DFT results

Within r2SCAN+D3(BJ)-ATM+SOC, Ta3VW4 in P4/mmm, tetragonal (remark: doubtful: it includes the strain energy of another functional's geometry) is found to have a formation energy of -0.1 eV atom⁻¹. Y8In3GaO2 in Pm, monoclinic was studied in r2SCAN, where its V/N equals 26 A^3/atom. Within r2SCAN, Pd6Cu6InSn2 in C2/m is found to have a V/N of 15 A^3/atom. The (11-20) surface of CdCN2 in R-3m (15.9 Å film) was studied in PBEsol, where its surface energy σ equals 0.5 J m⁻². The (110) surface of Mg2La3In in P4/mmm (13.8 Å film) was studied in r2SCAN, where its density of states within about 0.2 eV of the Fermi energy equals 0.960 states/eV per atom. Within DD-PBE0, LiBH4 in Ama2 is found to have a calculated largest Eg near the Fermi energy of 8.318 eV and a calculated highest occupied to lowest unoccupied eigenvalue gap of 8.318 eV. Within HSE06, S substituting for O in Ba2YbNbO6 in Fm-3m (1 in 18) (remark: doubtful: it includes the strain energy of another functional's geometry) is found to have an energy of substitution of 3.6 eV. Within SevenNet-0 (machine-learned potential), neutral O in an interstitial position in NaBaGaF6 in P312, trigonal (27 atoms per supercell, pure elements as reference) is found to have a formation energy E_f of 2.3 eV. When undoped Mg2SiO4 (forsterite, olivine, Pnma) is measured, the band gap is 8.8 eV (approximate). Si-site Co in Mg2SiO4 in P-3m1, trigonal (1/6 substitution) was studied in r2SCAN+rVV10, where its calculated largest Eg near the Fermi energy equals 2.682 eV and its calculated highest occupied to lowest unoccupied eigenvalue gap equals 1.596 eV. Within HSE06, Mo3CAs in Cmcm, orthorhombic is found to have a V/N of 13 A^3/atom. A two-dimensional structure of Lu2SnCl2 in P-3m1, trigonal (1-layer) was studied in rev-vdW-DF2, where its formation energy equals -1.4 eV atom⁻¹. Within HSE06, the (010) face of Mn2TiS4 in C2/m, monoclinic (slab thickness = 8.2 Å) (remark: doubtful) is found to have a vacuum work function of 5.3 eV. Lu-site Zr in trigonal LuH3 (1/6 substitution) was studied in r2SCAN, where its calculated highest occupied to lowest unoccupied eigenvalue gap equals 0.000 eV. A two-dimensional structure of GeSeTe in C2/m, monoclinic (1-layer) was studied in rVV10, where its formation energy equals 0.0 eV atom⁻¹. The (11-20) face of Ti2SnO6 in P-31m, trigonal (slab thickness = 10.0 Å) was studied in HSE06, where its surface energy σ equals 1.1 J m⁻². The (100) face of Rb4GaI5 in I4, tetragonal (slab thickness = 5.6 Å) was studied in PBEsol, where its ionization energy equals 5.0 eV. Neutral In on the Ir site in IrInO4 in P2/c, monoclinic (24-atom host supercell) was studied in MS2, where its density of states within about 0.4 eV of the Fermi energy equals 0.566 states/eV per atom. A neutral Nb-on-Mo antisite in Hf2NbMo3 in R-3m (24-atom cell) was studied in r2SCAN, where its mean outward relaxation of the nearest neighbours around the defect equals 0.022 Å and its greatest distance moved by any host atom equals 0.025 Å. The (010) surface of Rb5H3Cl2 in C2/m (6.5 Å film) was studied in r2SCAN+D4 (remark: doubtful: the cells may differ in a second way, such as a distortion that only some of them made, so their differences needn't come from the stated change), where its calculated minimum direct band gap equals 3.256 eV. Within r2SCAN, InGa5Al4P6Sb4 in C2, monoclinic is found to have a formation energy of -0.4 eV atom⁻¹. Experimentally, TaSi2 (P6422) has a formation enthalpy of -27.9 kcal/mol, or -0.403 eV/atom (298 K). Within HSE06, hexagonal TaSi2 is found to have a formation energy of -0.5 eV atom⁻¹. Hf4ZrS9Te in P3m1 was studied in r2SCAN+D3(BJ), where its density of states within about 0.4 eV of the Fermi energy equals 0.190 states/eV per atom. Neutral O in an interstitial position in Ru5CuAl6 in Immm, orthorhombic (24-atom host supercell) was studied in r2SCAN, where its density of states within about 0.4 eV of the Fermi energy equals 0.401 states/eV per atom. Al-site Ge in KAlSiO4 in I-4, tetragonal (1/4 substitution) was studied in HSE06, where its unit-cell parameter a equals 5.356 Å, its unit-cell edge length c equals 7.712 Å, its average of the 4 shortest interatomic distances from the doping site equals 1.904 Å and its change in average atomic volume equals 1.843 %. Se-site Sb (next to 3 Ta) in a sheet of TaMoSe4 (1/24 substitution) was studied in LDA, where its vacuum work function equals 5.5 eV. A film, in (010) orientation, of FrNa2Bi (about 8 Å thick, orientation given in the ordered crystal's axes, with potassium in place of the outermost sodium) was studied in TASK, where its CBM depth below vacuum equals 0.4 eV. Within HISS, the (110) face of PdAgZn2 in Fm-3m, cubic (slab thickness = 6.5 Å) is found to have a vacuum work function of 4.6 eV. Within PBEsol, the (100) face of FePd2Cu in I4/mmm, tetragonal (slab thickness = 7.8 Å) is found to have a vacuum work function of 4.8 eV. Co at a substitutional site in body-centered cubic Au (1/32 substitution) was studied in BEEF-vdW (remark: doubtful), where its cell spin magnetic moment equals 1.438 μB. Within r2SCAN, a film, in (0001) orientation, of VSn2 (~7 Å thick, outermost Sn replaced by Ge) is found to have a density of states within about 0.2 eV of the Fermi energy of 0.804 states/eV per atom, a spin polarization near EF of 30.15 % and a largest single-site spin moment (m_max) of 2.646 μB. Within r2SCAN, HfSn3S7Te in P3m1, trigonal is found to have a density of states within about 0.4 eV of the Fermi energy of 0.125 states/eV per atom. Au substituting for Ag in Cs2AgNbS4 in P-1 (1 in 4) was studied in DD-PBE0, where its calculated largest Eg near the Fermi energy equals 3.877 eV and its calculated highest occupied to lowest unoccupied eigenvalue gap equals 3.877 eV.